rhombohedral aluminum carbide, rhodium replacing aluminum (Rh_Al) (4-fold site), 1 out of 28 by hybrid DFT (HSE06) -> substitutional energy 3.86 eV
HfTaSnS6 (P3m1, No. 156), iodine replacing sulfur (I_S) (site 3 of 6), 1 out of 24 by r2SCAN+D3(BJ) -> substitutional energy 1.05 eV
LuSBr (Pmmn, No. 59), chlorine replacing sulfur (Cl_S), 1 out of 8 by rVV10 -> substitutional energy 1.00 eV
SrPt2GaAl (I-4m2, No. 119), gold replacing platinum (Au_Pt), 1 out of 10 by DFT-PBEsol -> substitutional energy 0.65 eV